1. tetragonal B1 Ge1 Li1 O4 [I-4], neutral point defect V(B), periodic cell with 35 atoms: PBE mean outward relaxation of the nearest neighbours around the defect 0.152 angstrom, largest displacement of a host atom 0.184 angstrom
2. As4Se3S3, sheet: HSE06@PBE (remark: doubtful) conduction band minimum below the vacuum level 3.38 eV